| Crystal | Space group | Case | Method | Result |
|---|---|---|---|---|
| Au4Ag3CdIn | P-1 | P-1 order with 67% unlike pairs | PBEsol | density of states N(E) averaged over approximately E$_{F}$ ± 0.4 eV 0.281 states/eV per atom; energy relative to the Cm ordering -0.528 meV atom⁻¹ |
| TiWS$_{2}$Se$_{2}$ | P$\bar{3}$m1 | biaxially strained by +0.5% in the (0001) plane | r2SCAN | density of states N(E) averaged over approximately E$_{F}$ ± 0.4 eV 0.257 states/eV per atom |
| Ni$_{8}$As$_{2}$P | C2/m | +1.6% biaxial strain parallel to (001), zero out-of-plane strain | HSE06 | density of states N(E) averaged over approximately E$_{F}$ ± 0.4 eV 0.327 states/eV per atom |
| Ga$_{4}$N$_{2}$PAs | P3m1 | P3m1 atomic arrangement with 10% mixed pairs | HSE06 | density of states N(E) averaged over approximately E$_{F}$ ± 0.4 eV 0.039 states/eV per atom |